Calculations on Ag₃NiAl₄ in R3̄m with GGA-PBEsol (remark: doubtful: it includes the strain energy of another functional's geometry) yield an energy of mixing ΔE_mix (reference states: AlAg and AlNi, both in space group R3̄m) of 49.70 meV atom⁻¹.